DFT results

compound; space group; system; functional; remark; surface energy [J/m2]
(101̄0) Sc₃IrGa₂Al₃ surface; #189; slab thickness = 17.2 Å; HSE06; doubtful: it includes the strain energy of another functional's geometry; 1.78
(100) Hf₂NiSi₂ surface; #127; slab thickness = 12.3 Å; PET-OMat-S (machine-learned potential); -; 2.03
(100) TiPt₇ surface; #139; slab thickness = 5.8 Å; SG4; doubtful: it includes the strain energy of another functional's geometry; 2.50
SrCa2Te3; P-3m1; (10-10) surface, 11.8 Å film; r2SCAN; -; 0.94
(100) FrGaP surface; #71; slab thickness = 7.7 Å; PET-MAD-S 1.6 (machine-learned potential); -; 0.68
(010) MgHgZnTe₃ surface; #8; slab thickness = 6.7 Å; r2SCAN; -; 0.29
(101) Nb₅W₄Al surface; #123; slab thickness = 12.7 Å; BEEF-vdW; doubtful: it includes the strain energy of another functional's geometry; 3.14
(112̄0) LaPt₄CuGa₂ surface; #166; slab thickness = 10.6 Å; HSE06; doubtful: it includes the strain energy of another functional's geometry; 1.30